Computed values

crystal, case, theory, remark, result
O interstitial at the asymmetric Σ75 (3 4̄ 0)/(2 1̄1 10) grain boundary in bcc Mo (52.2°), "site ranked 42 of 142 from the most stable by a learned potential, 0.67 solute atoms per nm²", LAK + Landauer transport, the same calculation in r2SCAN missed its lab check on pure metals' clean boundaries, specific resistance added to the clean boundary's 0.041 fΩ m²; specific resistance 1.04 fΩ m²; mean electron reflection probability (incident from the (3 -4 0) grain) 54.5 %; mean electron reflection probability (incident from the (2 -11 10) grain) 53.8 %; Landauer conductance per area 0.5208 ×10¹⁵ S/m²
"N impurity at an interstitial site in the Σ75 asymmetric GB of fcc Cu, θ = 52.2°, (3 4̄ 0)/(2 1̄1 10)", "site ranked 64 of 90 from the most stable by a learned potential, 1.04 solute atoms per nm²", LAK + Landauer transport, the same calculation in r2SCAN missed its lab check on pure metals' clean boundaries, specific resistance added to the clean boundary's 0.148 fΩ m²; specific resistance 0.350 fΩ m²; mean electron reflection probability 29.0 %; Landauer conductance per area 0.8284 ×10¹⁵ S/m²
Ta at the (21-31) twin boundary in hcp Ru, "substituting for Ru, 1.07 solute atoms per nm²", LAK + Landauer transport, the same calculation in r2SCAN missed its lab check on pure metals' clean boundaries; may not be converged, specific resistance added to the clean boundary's 0.037 fΩ m²; specific resistance 0.816 fΩ m²; mean electron reflection probability 55.4 %; Landauer conductance per area 0.6787 ×10¹⁵ S/m²